Task: estimate the r2SCAN+rVV10 result for the etch step F(g) → F (on its neighbour Si), with the surface's C-Si parted (the first reaction of F• near the C-Si back bond of (*Si)3CF) on 4H-SiC(000$\bar{1}$) with every top-layer C atom bearing a single F (0.98 nm² supercell) (remark: this method missed its lab check on barriers; another bond may react more easily; on the hexagonally stacked one of this polytype's two terraces; semilocal DFT tends to lower or remove radicals' barriers).
Answer: intrinsic barrier from the adsorbed state 0.06 eV, relative energy of the transition state, with the separated reactants as zero -0.05 eV and energy barrier for the back reaction 2.30 eV

Task: estimate the RPBE//r2SCAN+rVV10 result for the etch step (*NH)SiF2(CH3) + HCl(g) → *NH2 + SiClF2(CH3)(g) (HCl breaking the last Si-N back bond) on (101) surface of α-cristobalite SiO$_2$ with a single-silanol density of 4.9 nm⁻² (cell area 1.63 nm²) (remark: r2SCAN+rVV10 missed its lab check on barriers; a higher saddle may lie on the way; the saddle covers only a later part of the step).
Answer: ΔE‡ relative to the adsorbed reactants 0.51 eV, transition-state energy minus the sum of the isolated reactant energies 0.58 eV and overall E$_a$ (max. rise from any state to a later one, incl. desorption) 0.58 eV

Task: estimate the r2SCAN+rVV10 result for the reaction Ti(OiPr)4 → Ti(OiPr)3* + OiPr* (dissociative adsorption) on anatase-TiO$_2$ (101) surface without adsorbates (1.16 nm² supercell) (remark: this method missed its lab check on barriers; a higher saddle may lie on the way; crowded by its periodic images; the saddle covers only a later part of the step).
Answer: forward reaction barrier from the adsorbed state 0.05 eV, ΔE‡ measured from the infinitely separated reactants -2.54 eV and overall kinetic barrier (largest cumulative energy climb between any state and a later one) 0.05 eV

Task: estimate the rev-vdW-DF2//r2SCAN+rVV10 result for the ligand transfer F* + TiCl4 → Cl* + TiFCl3, which hands Cl to a top Ga atom (originally bonded to 3 F and 2 O; already with 2 Cl in place of as many F) on fluorinated (010)-oriented beta-phase Ga$_2$O$_3$, fluorine areal density 11.6×10¹⁴ cm⁻² (1.37 nm² supercell) (remark: r2SCAN+rVV10 missed its lab check on barriers; no saddle was found; the ligand ends on another atom; the surface is metastable, as it has a lower form).
Answer: intrinsic barrier from the adsorbed state 0.51 eV

Q: What does RPBE//r2SCAN+rVV10 give for the reaction SiH3Cl(g) → SiH3* + Cl* (dissociative adsorption; SiH3 goes to the Ge rest atom and Cl to the Ge adatom) at an adatom and the nearest rest atom (bare Ge and bare Ge) on clean adatom-covered Ge(111)-(2×2) surface (1.66 nm² supercell) (remark: r2SCAN+rVV10 missed its lab check on barriers)?
A: The forward reaction barrier from the adsorbed state is 0.44 eV, the ΔE‡ measured from the infinitely separated reactants is 0.63 eV, the activation energy for the back reaction is 1.01 eV and the overall kinetic barrier (largest cumulative energy climb between any state and a later one) is 0.63 eV.

Q: What does rev-vdW-DF2//r2SCAN+rVV10 give for the reaction SiH3(g) + H* → SiH4(g) (abstraction by a radical) at a surface C atom on H-terminated (110) face of diamond (1.07 nm² supercell) (remark: r2SCAN+rVV10 missed its lab check on barriers)?
A: The forward reaction barrier from the adsorbed state is 0.47 eV, the ΔE‡ measured from the infinitely separated reactants is 0.24 eV, the reverse reaction barrier relative to the adsorbed product state is 0.26 eV and the effective energy barrier including the desorption step (largest climb from any state to any later state) is 0.47 eV.

Q: What does rev-vdW-DF2//r2SCAN+rVV10 give for the reaction H* + H* → H2(g) (recombinative desorption) at two bonded surface atoms (Ga-H and P-H) on otherwise uncovered GaP(110) (cell area 1.25 nm²) (remark: r2SCAN+rVV10 missed its lab check on barriers; a higher saddle may lie on the way)?
A: The barrier height ΔE‡ is 1.62 eV.

Task: estimate the r2SCAN on r2SCAN+rVV10 geometries result for the reaction Ti-O + H2 → Ti-H + H-O of one molecule with one Ti-O bond in amorphous SrTiO3 (at one 1.99 Å bond picked as typical, with the attacked Ti bonded to 5 O, and the leaving O to 2 Ti and 2 Sr at angles of 86°, 97° and 101° to the bond) (remark: barely checked against measurements; a learned potential made the glass; other bonds change too; probably about 0.2 eV too low, to judge by coupled cluster on molecules; the search is unsure in glasses with a metal; reducing the cations instead may be far more favourable; includes the molecule's move from another atom, where it may react more easily).
Answer: activation energy E$_a$ from the lowest-energy pre-reaction state at the bond 1.25 eV

Q: What does RPBE//r2SCAN+rVV10 give for the reaction OMe* → O* + CH3* (ligand's decomposition on a metal; following MeOH → OMe* + H) on bare Co(0001) (0.84 nm² cell) (remark: not checked against measurements)?
A: The forward reaction barrier, E$_a$,fwd is 1.44 eV and the activation energy for the back reaction is 1.55 eV.

Q: What does rev-vdW-DF2//r2SCAN+rVV10 give for the etch step (*N)2(*NH)Si(NH2) + HCl(g) → (*N)2(*NH)SiCl + NH3(g) (HCl replacing NH2) on β-Si$_3$N$_4$(0001) with a NH$_2$ coverage of 6.0 nm⁻² and a NH coverage of 6.0 nm⁻² (1.50 nm² supercell) (remark: r2SCAN+rVV10 missed its lab check on barriers; a higher saddle may lie on the way; the saddle covers only a later part of the step)?
A: The intrinsic barrier from the adsorbed state is 1.77 eV, the relative energy of the transition state, with the separated reactants as zero is 0.82 eV and the overall activation barrier including product desorption (maximum energy increase from any state to a subsequent one) is 1.77 eV.

Task: estimate the rev-vdW-DF2//r2SCAN+rVV10 result for the etch step *Ga + *NH2 + HCl(g) + H2O(g) → *Ga-Cl + H2O(g) + NH3(g) (HCl turning NH2 into NH3, with H2O as the proton's relay) on GaN(0001), with NH2 on three in four of the top Ga atoms and NH3 on the rest (1.05 nm² cell) (remark: not checked against measurements; the polar slab has an unscreened field; the saddle may be that of another motion).
Answer: E$_a$ (relative to an intermediate) 0.97 eV, relative energy of the transition state, with the separated reactants as zero -0.40 eV and activation energy of the reverse reaction, measured from the adsorbed products 1.33 eV

Task: estimate the rev-vdW-DF2//r2SCAN+rVV10 result for the etch step (*GeH)(*Si)2Si(OH) + HF(g) + H2O(g) → (*GeH)(*Si)2SiF + H2O(g) + H2O(g) (HF replacing OH, with H2O as the proton's relay) on Si$_{0.5}$Ge$_{0.5}$(100) with Si–OH and Ge–H on every dimer, alternating between the two sides of the row (1.22 nm² surface cell, reaction at Si breaking its 1.66 Å bond, initial-state bond distances 1.66 Å (O), 2.35 Å (Si), 2.36 Å (Si) and 2.47 Å (Ge)) (remark: r2SCAN+rVV10 missed its lab check on barriers; one random arrangement of the alloy; the saddle covers only part of the step).
Answer: ΔE‡ relative to the adsorbed reactants 0.58 eV, transition-state energy minus the sum of the isolated reactant energies -0.71 eV, activation energy of the reverse reaction starting from the adsorbed products 0.49 eV and overall E$_a$ (max. rise from any state to a later one, incl. desorption) 0.92 eV

Q: What does HSE06-D3(BJ)//r2SCAN+rVV10 give for the ligand transfer F* + SiF3Cl → Cl* + SiF4, which hands Cl to a top Zn atom (originally bonded to 4 F and 1 O) on fluorinated wurtzite ZnO(10-10), with 11.9 F per nm² (1.34 nm² cell) (remark: r2SCAN+rVV10 missed its lab check on barriers; a higher saddle may lie on the way; other bonds change too; the saddle covers only a later part of the step; the saddle may be that of another motion; the surface is metastable, as it has a lower form)?
A: The E$_a$ (relative to an intermediate) is 0.58 eV and the relative energy of the transition state, with the separated reactants as zero is -0.14 eV.

Task: estimate the r2SCAN+rVV10 result for the reaction Cl* + H* → HCl(g) (recombinative desorption) at two top atoms that face each other across a trough (Al-Cl and N-H) on otherwise uncovered AlN(10$\bar{1}$0) (cell area 1.23 nm²) (remark: this method missed its lab check on barriers; no saddle was found).
Answer: barrier height ΔE‡ 3.30 eV

Q: What does RPBE//r2SCAN+rVV10 give for the reaction SiH3(NiPr2) → SiH3* + NiPr2* (dissociative adsorption) on bare monoclinic ZrO2(-111) (1.33 nm² cell) (remark: r2SCAN+rVV10 missed its lab check on barriers; a barrierless path may exist)?
A: The barrier height ΔE‡ referenced to the adsorbed reactant state is 0.42 eV, the energy of the activated complex with the isolated reactants taken as zero is 1.44 eV, the backward energy barrier is 0.43 eV and the overall kinetic barrier (largest E$_{later}$ − E$_{earlier}$ over all pairs of states) is 1.44 eV.

Task: estimate the r2SCAN+rVV10 result for the etch step *TaCl2 + *Cl → TaCl3(g) (the Ta is an adatom, and takes Cl from the terrace) on Ta(110) with 4.9 Cl per nm² on its terrace (1.23 nm² cell) (remark: not checked against measurements; a higher saddle may lie on the way).
Answer: ΔE‡ 0.42 eV and overall activation barrier including product desorption (maximum energy increase from any state to a subsequent one) 5.09 eV

Task: estimate the rev-vdW-DF2//r2SCAN+rVV10 result for the reaction Ge2H6(g) → Ge2H5* + H* (dissociative adsorption; Ge2H5 goes to the Sn atom and H to the Ge atom) at neighbouring atoms of two dimers in one row (bare Ge and bare Sn) on clean Ge(001)-2×1 (2.56 nm² cell) (remark: r2SCAN+rVV10 missed its lab check on barriers).
Answer: forward reaction barrier from the adsorbed state 0.58 eV, ΔE‡ measured from the infinitely separated reactants 0.09 eV, activation energy for the back reaction 1.19 eV and overall kinetic barrier (largest cumulative energy climb between any state and a later one) 0.58 eV

Q: What does r2SCAN+rVV10 give for the etch step OH(g) → OH (on its neighbour Si and a further Si), with the surface's Si-Si parted (the first reaction of OH• near the Si-Si back bond of (*Si)2Si(OH)2; once the site has reacted with 1 H2O) on Si(111) with one H on each top Si atom (1.15 nm² supercell) (remark: this method missed its lab check on barriers; a barrierless path may exist; a lower path may exist; another bond may react more easily; its electronic state is in doubt; semilocal DFT tends to lower or remove radicals' barriers)?
A: The E$_a$ (relative to an intermediate) is 0.27 eV, the relative energy of the transition state, with the separated reactants as zero is -1.78 eV, the activation energy of the reverse reaction, measured from an intermediate is 0.03 eV and the overall barrier height, max(E$_j$ − E$_i$) for state j after state i is 0.27 eV.

Task: estimate the RPBE//r2SCAN+rVV10 result for the reaction O-H* + TiCl4 → O-TiCl3* + HCl (first ligand exchange) on monoclinic HfO$_2$(001) bearing 7.6 bridging OH per nm² (hydroxylated) (cell area 1.06 nm²) (remark: r2SCAN+rVV10 missed its lab check on barriers; a lower path may exist).
Answer: barrier height ΔE‡ referenced to the adsorbed reactant state 0.74 eV, energy of the activated complex with the isolated reactants taken as zero 0.69 eV and backward barrier from an intermediate 0.49 eV

Q: What does r2SCAN+rVV10 give for the etch step *SnF2 + *O + HF(g) + HF(g) → *SnF2-F + *O-H + HF(g) (HF splitting its H-F bond over SnF2 and O, with a second HF as the proton's relay) on fluorinated rutile SnO2(110), with 4.7 terminal F and 4.7 bridging F per nm² (at a site with one Sn that starts bonded to O at 2.02, O at 2.02, O at 2.03, O at 2.03, F at 2.08 and F at 2.08 Å, 1.29 nm² cell) (remark: not checked against measurements; sensitive to the slab's thickness)?
A: The ΔE‡ relative to the adsorbed reactants is 1.17 eV, the transition-state energy minus the sum of the isolated reactant energies is 0.19 eV, the activation energy of the reverse reaction starting from the adsorbed products is 0.03 eV and the overall E$_a$ (max. rise from any state to a later one, incl. desorption) is 1.86 eV.

Task: estimate the RPBE//r2SCAN+rVV10 result for the reaction O-SnCl3* + H2O → O-SnCl2(OH)* + HCl (co-reactant's ligand exchange; following O-H* + SnCl4 → O-SnCl3* + HCl; the grafted Sn is bonded to one O and one OH of the surface) on OH-functionalized amorphous InGaZnO$_4$ (6.9 groups/nm²) (cell area 1.16 nm²) (remark: r2SCAN+rVV10 missed its lab check on barriers; a higher saddle may lie on the way; no saddle was found; one patch of a glass that a learned potential made; other bonds change too).
Answer: barrier height ΔE‡ referenced to the adsorbed reactant state 0.88 eV

Q: What does rev-vdW-DF2//r2SCAN+rVV10 give for the ligand transfer F* + CH3COOH → CH3COO* + HF, which hands CH3COO to a top Zr atom (originally bonded to 6 F) on β-ZrF4(100) (1.54 nm² cell) (remark: r2SCAN+rVV10 missed its lab check on barriers; a lower path may exist)?
A: The intrinsic barrier from the adsorbed state is 1.22 eV, the relative energy of the transition state, with the separated reactants as zero is -0.26 eV and the activation energy of the reverse reaction, measured from the adsorbed products is 0.24 eV.

Task: estimate the PBE0-D3(BJ) on r2SCAN+rVV10 geometries result for the reaction Si-O + CH3OH → Si-OCH3 + H-O of one molecule with one Si-O bond in amorphous La2Si2O7 (at one 1.62 Å bond picked for a low transition state, with the attacked Si bonded to 4 O, and the leaving O to 1 Si and 2 La at angles of 85° and 125° to the bond) (remark: barely checked against measurements; a learned potential made the glass; other bonds change too; probably about 0.2 eV too low, to judge by coupled cluster on molecules; the search is unsure in glasses with a metal; includes the molecule's move from another atom, where it may react more easily).
Answer: activation energy E$_a$ from the lowest-energy pre-reaction state at the bond 1.09 eV

Q: What does RPBE//r2SCAN+rVV10 give for the reaction SiH4 → SiH3* + H* (dissociative adsorption) on bare Cu(110) facet (1.08 nm² supercell) (remark: r2SCAN+rVV10 missed its lab check on barriers; a barrierless path may exist)?
A: The forward reaction barrier from the adsorbed state is 0.03 eV, the ΔE‡ measured from the infinitely separated reactants is 0.04 eV and the activation energy for the back reaction is 0.20 eV.

Q: What does r2SCAN on r2SCAN+rVV10 geometries give for the reaction Ge-Ge + NH3 → Ge-NH2 + H-Ge of one molecule with one Ge-Ge bond in amorphous GeSe network (mean value for 3 representative bonds) (remark: barely checked against measurements; a learned potential made the glass; probably about 0.2 eV too low, to judge by coupled cluster on molecules; many such bonds gave no path; at some sites the attacked bond doesn't fully break; at some sites it includes the molecule's move from another atom, where it may react more easily)?
A: The activation energy E$_a$ from the lowest-energy pre-reaction state at the bond is 2.00 eV.

Q: What does r2SCAN+rVV10 give for the reaction NH3 → NH2* + H* (dissociative adsorption) on bare Pt(111) facet (1.07 nm² supercell) (remark: this method missed its lab check on barriers; its electronic state is in doubt)?
A: The forward reaction barrier from the adsorbed state is 1.41 eV, the ΔE‡ measured from the infinitely separated reactants is 0.10 eV and the activation energy for the back reaction is 0.18 eV.

Task: estimate the HSE06-D3(BJ)//r2SCAN+rVV10 result for the ligand transfer Cl* + HI → I* + HCl, which hands I to a top Mg atom (originally bonded to 5 Cl) on MgCl$_2$(10$\bar{1}$4) surface (1.56 nm² supercell) (remark: r2SCAN+rVV10 missed its lab check on barriers; a lower path may exist; the saddle may be that of another motion).
Answer: intrinsic barrier from the adsorbed state 0.82 eV, relative energy of the transition state, with the separated reactants as zero 0.43 eV and activation energy of the reverse reaction, measured from the adsorbed products 0.22 eV

Q: What does ωB97M-V//r2SCAN+rVV10 give for the etch step *SH + *SH → *S + H2S(g) (H2S forming from SH and a neighbouring SH; once the site has reacted with 2 HF) on sphalerite-type ZnS(110), clean surface (1.22 nm² supercell) (remark: not checked against measurements; a higher saddle may lie on the way; a lower path may exist; the initial surface may have a lower form; the saddle covers only a later part of the step; the saddle may be that of another motion)?
A: The activation energy from the initial state is 1.56 eV.

Q: What does RPBE//r2SCAN+rVV10 give for the reaction N (adatom) + Ge (top layer) → N (top layer) + Ge (adatom) (an adatom's exchange into the top layer) on bare germanium (001) wafer surface, 2×1 reconstructed (2.56 nm² supercell) (remark: not checked against measurements; its electronic state is in doubt; may be too high, as neighbouring dimers tilt alike at a saddle)?
A: The kinetic barrier, largest minimum-to-TS energy rise is 0.32 eV and the back-reaction barrier (largest minimum-to-saddle climb) is 0.42 eV.

Q: What does RPBE//r2SCAN+rVV10 give for the reaction C(CH3)3* → H* + CH2C(CH3)2(g) (β-hydride elimination; the group's β H atom goes to a surface Sb atom that is bonded to its site) at two bonded surface atoms (Al-C(CH3)3 and bare Sb) on otherwise clean AlSb(110) (1.61 nm² cell) (remark: not checked against measurements; a lower path may exist)?
A: The forward reaction barrier, E$_a$,fwd is 1.84 eV and the reverse reaction barrier relative to the adsorbed product state is 0.55 eV.

Q: What does HSE06-D3(BJ)//r2SCAN+rVV10 give for the reaction AsH3(g) + CH3* → AsH2* + CH4(g) (exchange with a surface group; the molecule's H atom bonds to the surface group's C atom, and the rest of the molecule stays on the surface) at a surface In atom at the trench's edge on otherwise clean InAs(001)-β2(2×4) (a neighbouring As bears H, 2.96 nm² cell) (remark: not checked against measurements)?
A: The forward reaction barrier from the adsorbed state is 1.08 eV, the ΔE‡ measured from the infinitely separated reactants is 0.31 eV, the reverse reaction barrier relative to the adsorbed product state is 1.42 eV and the effective energy barrier including the desorption step (largest climb from any state to any later state) is 1.08 eV.

Task: estimate the HSE06-D3(BJ)//r2SCAN+rVV10 result for the ligand transfer F* + Zn(CH3)2 → CH3* + ZnF(CH3), which hands CH3 to a top Zn atom (originally bonded to 5 F) on ZnF$_2$(110) surface (1.65 nm² supercell) (remark: r2SCAN+rVV10 missed its lab check on barriers).
Answer: intrinsic barrier from the adsorbed state 0.18 eV, relative energy of the transition state, with the separated reactants as zero -0.55 eV, activation energy of the reverse reaction, measured from the adsorbed products 0.06 eV and overall activation barrier including product desorption (maximum energy increase from any state to a subsequent one) 1.86 eV